Crystal & Case & Method & Remark & Energy change from the bare film (per O replaced by 2 F, taking up HF and giving off H2O, negative if favorable) [eV] \\
\hline
vacuum-separated HfO$_{2}$ (001) slab containing 2 cation planes and constructed from the tetragonal structure (space group P42/nmc) & orientation given for a 3.6 × 3.6 × 5.2 Å bulk cell, top and bottom each with 2 × (O exchanged for 2 F) per 25 Å² & one-shot HSE06 on r2SCAN+rVV10 orbitals and geometries & not checked against measurements; the film left that phase as it relaxed, and what it became depends on the search; the bare film was held to its symmetry & -2.069 \\